Task: estimate the HSE03 result for the (1 0 1) surface of NiPdLa$_{4}$ (P4/mcc) (9.5 Å thick).
Answer: work function 2.76 eV

Q: What does DFT-PBEsol give for the (100) surface of YPd2Ge2 (I4/mmm) (6.3 Å film)?
A: The work function is 4.27 eV.

Task: estimate the DFT-PBEsol result for the (1 0 0) surface of TiSc$_{4}$O$_{4}$Se$_{4}$ (C2/m) (13.1 Å thick).
Answer: work function 3.91 eV

Task: estimate the DFT (r2SCAN) result for the (1 1 1) surface of Zr$_{2}$Hf$_{6}$N (Fm-3m) (20.6 Å thick).
Answer: work function 4.52 eV